Computed values

1. bixbyite In2O3 [Ia-3], As on In's site, charge +2, on the In site with 6 O at 2.18 Å, atom: O with 1 As at 1.88 Å and 3 In at 2.25 to 2.35 Å, 1.9 Å from the defect: DFT-r2SCAN ground-state q_Bader(O) -1.23 e, change in O Bader charge relative to the perfect crystal 0.06 e
2. amorphous Si3N4 with 4.3 NH2 and 4.3 NH per nm², reaction [C6H5S]* + MoO2Cl2 → Cl* + [C6H5S]MoO2Cl at a full inhibitor layer of benzenethiol (bound by PhSH + NH2* → C6H5S* + NH3; 3.4 per nm²), 1.16 nm² cell, gas at 10 Pa: transition-state theory on ωB97M-V//r²SCAN+rVV10 (remark: not checked against measurements; its edge-sharing tetrahedra may be unusually reactive; one patch of a glass that a learned potential made; the slab has a lower form; with estimated vibrations) log10 of the net rate per site in s⁻¹ at 250 °C, ignoring competing reactions -12.2, log10 of the net rate per site in s⁻¹ at 400 °C, ignoring competing reactions -9.8, log10 of the net rate per site in s⁻¹ at 550 °C, ignoring competing reactions -8.2
3. Si substituting for Co at the coincidence interface of B20 CoSi(001) with Ru(0001), 1 antisite per 0.96 nm², 5:15 surface-cell coincidence, twist 11.6°, Ru strain 2.5% and -1.4%: DFT-r2SCAN (remark: not checked against measurements; an idealized interface, with no sites tried inside the Ru; the host has moments that may be an artifact; the interface was relaxed in a higher electronic state; the conductor would break within itself first) antisite free-surface segregation energy, CoSi fracture surface vs bulk CoSi substitutional site (negative if favourable) -2.50 eV
4. thermal ALD of NiSi on Ni/Si-terminated NiSi(111) from NiCp(NO), then Si2Cl6, then H2, doses: 10 Pa for 2 s then 100 Pa for 10 s then 100 Pa for 10 s, with 5 s purges: a mean-field microkinetic model on r²SCAN+rVV10//rev-vdW-DF2 (worse than guessing on published processes) (remark: this model missed its lab check; the model has no sink for the precursor's carbon, so any that stays limits growth; saturation is unsure, as dense layers rebuild the surface; no growth of NiSi, with solid C favoured; that may be false, as this functional puts deposition too far uphill; not yet steady) net Ni GPC at 200 °C 0.017 atoms/nm², net Si GPC at 200 °C 0.0059 atoms/nm²